r2SCAN+rVV10 run on NO adsorbed on TiN(111), with a full layer of O in the places of the next N, coverage 1.08 per nm², intact (remark: an idealized termination; a bond of the surface opens) finished: d_min(N_ads-Ti_surf) = 1.89 Å, largest change in N-O bond length on adsorption = 0.028 Å